Calculated properties

Crystal  System  Functional  Remark  CuBiP2Se6 layer biaxial strain [%]  Magnitude of the electrostatic potential drop across a lone CuBiP2Se6 layer on this lattice [V]  HfSe2 layer biaxial strain [%]
monolayer HfSe2 on a polar monolayer of CuBiP2Se6  √3×√3 on 1×1 cells, rotated by 30°, the polar layer strained to fit  r2SCAN+rVV10  not checked against measurements  -1  0.299  0.00